Crystal	Symmetry	System	Functional	Remark	Result
Nb5Si3	Fmmm	Ta substituting for Nb (11-fold site), 1 in 20	DFT-HSE06	-	D(E) averaged from about 0.4 eV below to about 0.4 eV above E_F 0.325 states/eV per atom
Mn1 S2 Zr6	P31m	-	DFT-HSE06	-	D(E) averaged from about 0.4 eV below to about 0.4 eV above E_F 0.493 states/eV per atom; spin polarization around the Fermi energy 0.86 %; maximum spin magnetic moment on a single atom 2.919 Bohr magnetons
C6 Hf1 Nb2 Ti3	C2/m	Cl_{C} (site 2 of 2), 1 out of 18	r2SCAN+SOC	-	D(E) averaged from about 0.4 eV below to about 0.4 eV above E_F 0.267 states/eV per atom
Sr2Ni3	Cmce	-	DFT-HSE06	-	D(E) averaged from about 0.4 eV below to about 0.4 eV above E_F 0.382 states/eV per atom
β-Nb2C	P-31m	-	DFT-PBEsol	-	D(E) averaged from about 0.4 eV below to about 0.4 eV above E_F 0.484 states/eV per atom
Fe2 Ge1 Mn4 Si1	P-4m2	-	SOGGA11	-	D(E) averaged from about 0.4 eV below to about 0.4 eV above E_F 0.729 states/eV per atom; spin polarization around the Fermi energy 56.09 %; maximum spin magnetic moment on a single atom 2.212 Bohr magnetons
Sr2AuAl7	P4mm	neutral Au interstitial, 40-atom cell	optB88-vdW	-	D(E) averaged from about 0.4 eV below to about 0.4 eV above E_F 0.314 states/eV per atom
Al3 Ti1	I4/mmm	-	DFT (LDA)	-	D(E) averaged from about 0.4 eV below to about 0.4 eV above E_F 0.391 states/eV per atom
Zr2Co6B	Fm-3m	Ni substituting for Co, 1 in 24	DFT-PBEsol	-	D(E) averaged from about 0.4 eV below to about 0.4 eV above E_F 0.772 states/eV per atom; spin polarization around the Fermi energy -25.41 %; net magnetic moment of the simulation cell (spin only) 8.644 Bohr magnetons; maximum spin magnetic moment on a single atom 0.538 Bohr magnetons
Al1 Ga2 Ir3	P4/mmm	Sn_{Ga}, 1 out of 8	AM05	doubtful: the average over energy may be far from the value at the Fermi level itself, and can even change the other way	D(E) averaged from about 0.4 eV below to about 0.4 eV above E_F 0.278 states/eV per atom
Cu2 Ir1	P-3m1	Ag_{Cu}, 1 out of 18	OFR2	-	D(E) averaged from about 0.4 eV below to about 0.4 eV above E_F 0.685 states/eV per atom
Co4 In1 Se8	F-43m	-	DFT (LDA)	-	D(E) averaged from about 0.4 eV below to about 0.4 eV above E_F 0.685 states/eV per atom